Simulation summary

Within PBEsol, ScGe<sub>2</sub>SbTe<sub>5</sub> [Cm, No. 8] is found to have a formation energy of -0.37 eV/atom. Within PBEsol, RhAgCu<sub>4</sub> [P4/mmm, No. 123] is found to have a formation energy of 0.09 eV/atom. Within HSE06, YSc<sub>2</sub>GaC [P4/mmm, No. 123] (remark: doubtful: it includes the strain energy of another functional's geometry) is found to have a formation energy of -0.74 eV/atom. Within r2SCAN, BaMgNa<sub>2</sub>V<sub>2</sub>O<sub>8</sub> [P-3, No. 147] is found to have a formation energy of -2.79 eV/atom. PdAuZn [I4mm, No. 107] was studied in AM05, where its formation energy equals -0.35 eV/atom. TaWIr6 [P4/mmm] was studied in mBEEF, where its formation energy equals -0.53 eV/atom. Within LDA, HgGa<sub>2</sub>SeTe<sub>3</sub> [P1, No. 1] (remark: doubtful: it includes the strain energy of another functional's geometry) is found to have a formation energy of -0.30 eV/atom. Within MACE-MPA-0 (machine-learned potential), SrRhGa [P4/nmm, No. 129] is found to have a formation energy of -0.63 eV/atom. Within HSE06, Sr<sub>2</sub>Pd<sub>2</sub>Mn<sub>2</sub>Si<sub>3</sub>Ge [C2, No. 5] (remark: doubtful) is found to have a formation energy of -0.60 eV/atom. SrAu3 [R-3m] was studied in HSE06 (remark: doubtful: it includes the strain energy of another functional's geometry), where its formation energy equals -0.50 eV/atom. LaMo<sub>2</sub>Si<sub>2</sub>C [P4/mmm, No. 123] was studied in RPA@r²SCAN, where its formation energy equals -0.46 eV/atom. Within PBEsol, SrIrNiP<sub>2</sub> [I-4m2, No. 119] is found to have a formation energy of -0.81 eV/atom.